Computed values

rev-vdW-DF2 predicts that the band of the antisymmetric Si-H stretch of SiH2 bonded to Cl and Ge (one mode per cell) at the reacting site after the step SiH3Cl(g) → SiH2Cl* + H* (at neighbouring atoms of two dimers in one row (bare Si and bare Ge)) on Si(001)-2×1 surface without adsorbates (cell area 2.4 nm²) (remark: not checked against measurements; the product may have lower forms) has an infrared intensity I⊥ (per cell, field perpendicular to the surface plane) of 0.2 km/mol.

PBEsol predicts that the band of the Si-O stretch of OH bonded to Si (mixed with the bend of OH bonded to Si; motion of the slab's own bonds; the lower in wavenumber of 2 such; one mode per cell) at the reacting site before the step O-MoOCl3* + H2S → O-MoOCl2(SH)* + HCl (earlier: MoOCl4 binds at O-H and loses Cl as HCl) on α-cristobalite SiO2(101) with 4.9 single silanols per nm² (1.6 nm² cell) (remark: not checked against measurements; less sure, as it couples to atoms that were held) has an infrared intensity I⊥ (per cell, field perpendicular to the surface plane) of 34 km/mol.

r2SCAN+rVV10 predicts that the band of the antisymmetric Ru-C stretch of CH bonded to two C and Ru (mixed with the symmetric Ir-C stretch of CH bonded to two C and Ir; skeletal bend at CH bonded to two C and Ru; 2 modes per cell) at the reacting site after the step RuCp2 → Ru(C5H5)* + C5H5* on Ir(111), with a quarter layer of O in fcc hollows (2×2) (cell area 1.0 nm²) (remark: not checked against measurements; the product may have lower forms) has an infrared intensity I⊥ (per cell, field perpendicular to the surface plane) of 1.0 km/mol.

PBEsol predicts that the band of the twist of NH2 bonded to Hf and Si (mixed with the N-N stretch of NH2 bonded to Hf and N; wag of NH2 bonded to Hf and N; the higher in wavenumber of 2 such; 2 modes per cell) at the reacting site after the step N-HfCl3* + N2H4 → N-HfCl2(NHNH2)* + HCl (earlier: HfCl4 binds at N-H and loses Cl as HCl) on β-Si3N4(0001) with surface densities of 6.0 nm⁻² for NH2 and 6.0 nm⁻² for NH (cell area 1.5 nm²) (remark: not checked against measurements; the product may have lower forms; rough, from few k-points) has a total in-plane IR intensity per cell (both components added) of 150 km/mol.

rev-vdW-DF2 predicts that the band of the O-H stretch of hydrogen-bonded OH bonded to two Al (2 modes per cell) at the reacting site before the step O-H* + Ru(EtCp)2 → O-Ru(EtCp)* + EtCpH on surface-hydroxylated α-Al2O3(0001) with bridge-bonded OH at an areal density of 15.3 nm⁻² (cell area 1.4 nm²) (remark: not checked against measurements) has an infrared intensity I⊥ (per cell, field perpendicular to the surface plane) of 0.4 km/mol.

rev-vdW-DF2 predicts that the band of the O-H stretch of hydrogen-bonded OH bonded to Ga and In (one mode per cell) at the reacting site after the step O-ZrCl3* + H2O → O-ZrCl2(OH)* + HCl (earlier: ZrCl4 binds at O-H and loses Cl as HCl) on amorphous InGaZnO4 with 6.9 OH per nm² (1.2 nm² cell) (remark: not checked against measurements; one small patch, and a learned potential made the glass; other bonds also changed, which the equation doesn't show; the product may have lower forms) has an infrared intensity I⊥ (per cell, field perpendicular to the surface plane) of 13 km/mol.

PBEsol gives the band of the symmetric Ru-C stretch of CH bonded to two C and Ru (2 modes per cell) at the reacting site after the step RuCp2 → Ru(C5H5)* + C5H5* on pristine Ru(0001) (cell area 1.0 nm²) (remark: not checked against measurements; the product may have lower forms) an infrared intensity I⊥ (per cell, field perpendicular to the surface plane) of 0.1 km/mol.

rev-vdW-DF2 predicts that the band of the C-O stretch of O bonded to C and two Mo (the 2nd highest in wavenumber of 3 such; one mode per cell) at the reacting site after the step Ru(dmbd)(CO)3 → Ru(dmbd)(CO)2* + CO* (dmbd = 2,3-dimethylbutadiene) on pristine Mo(110) (cell area 1.1 nm²) (remark: not checked against measurements; the product may have lower forms) has an infrared intensity I⊥ (per cell, field perpendicular to the surface plane) of 3.9 km/mol.